Computed values

ωB97M-V//ωB97X-D3(BJ) run on vapor-phase conversion of Ga(CH3)3 and GeH4 into GaH(CH3)2 and GeH3CH3 by exchange of ligands (remark: not checked against measurements) finished: reaction enthalpy at 298 K = 4.7 kJ/mol, Gibbs energy of reaction at 100 °C and 1 bar = -0.4 kJ/mol, Gibbs energy of reaction at 200 °C and 1 bar = -2.2 kJ/mol, Gibbs energy of reaction at 300 °C and 1 bar = -4.1 kJ/mol, Gibbs energy of reaction at 400 °C and 1 bar = -6.1 kJ/mol
PW6B95-D3(BJ)//ωB97X-D3(BJ) run on homogeneous gas-phase protolytic reaction between GeCl3OH and H2O producing GeCl2(OH)2 and HCl finished: reaction enthalpy at 298 K = 25.4 kJ/mol
PBE0-D3(BJ)//ωB97X-D3(BJ) run on homogeneous gas-phase protolytic reaction between Rh(NH2)2F4 and NH3 producing Rh(NH2)3F3 and HF (remark: the same calculation in ωB97M-V missed its lab check on transition metals' reaction enthalpies; spin-contaminated) finished: reaction enthalpy at 298 K = -27.0 kJ/mol
PBE0-D3(BJ)//ωB97X-D3(BJ) run on vapor-phase conversion of MoF5 and BCl3 into MoClF4 and BCl2F by exchange of ligands (remark: not checked against measurements) finished: reaction enthalpy at 298 K = -63.4 kJ/mol